{"compound": "Na2CrTiN4", "space_group": "I-4", "system": "ion: Na, by: vacancy, directions: 3", "method": "r2SCAN (on a learned potential's structures, which DFT didn't relax again where its forces were small, with any size correction from that potential's own relaxations)", "migration barrier for Na by vacancies in all three directions [eV]": 0.29}